DFT results

Task: estimate the r²SCAN + spin-orbit coupling result for pyrochlore Hg₂Nb₂O₇.
Answer: valence spin splitting 0.00 meV, valence spin splitting coefficient α 0.00 eV Å, conduction spin splitting 0.00 meV and conduction spin splitting coefficient α 0.00 eV Å

Q: What does r²SCAN + spin-orbit coupling give for triclinic C₂₆H₃₇ClO₆SSi [P1]?
A: The valence spin splitting is 0.00 meV and the conduction spin splitting is 0.00 meV.